First-principles data

Within r²SCAN+U, LiNiVO4 (C2/c) is found to have an average volume per atom of 9.8 Å^3/atom.